Calculated properties

Calculations on cubic Cs2KRhH6 in Fm-3m, #225 with r²SCAN yield a mean Bader basin volume V_Bader of Cs of 35.9 Å^3, a mean Bader basin volume V_Bader of K of 21.8 Å^3, a mean Bader basin volume V_Bader of Rh of 18.2 Å^3 and a mean Bader basin volume V_Bader of H of 10.2 Å^3.